First-principles data

Crystal & Symmetry & Case & Method & Remark & Result \\
\hline
Ruddlesden-Popper Ba2PbO4 & I4/mmm & (001) surface, 13.3 Å film & optB88-vdW & doubtful: it includes the strain energy of another functional's geometry & γ$_{surf}$ 0.84 J/m² \\
monoclinic In$_3$ScY$_2$N$_6$ & C2 & - & HSE06 hybrid DFT & - & calculated maximum gap around the Fermi energy 2.446 eV; calculated ε(lowest unoccupied) − ε(highest occupied) 2.446 eV \\